| formula | space group | functional | E_mix (ref. LiGaS2 and LiGaSe2, both R3m) [meV/atom] |
|---|---|---|---|
| LiGaSeS | Cm, No. 8 | PBE | 5.093 |